Calculated properties

KOsCl6 (space group F-43m, No. 216) / r²SCAN+rVV10 / magnetization M 0.00 μB per atom
cubic BaVO3 / r²SCAN+rVV10 / mass density 6.50 g/cm^3 / energy relative to the most stable decomposition products 48 meV per atom / cohesive energy per atom 6.18 eV/atom / DOS at the Fermi level 0.29 per eV per atom